First-principles data

## Li6O7Zr2 in C2/c
r2SCAN meta-GGA results
enthalpy of formation: -2.8 eV/atom